First-principles data

Compound, Symmetry, System, Functional, Cell volume per atom [A^3/atom]
CoRuSi2, P4mm, at 3 GPa, DFT-PBEsol, 11.9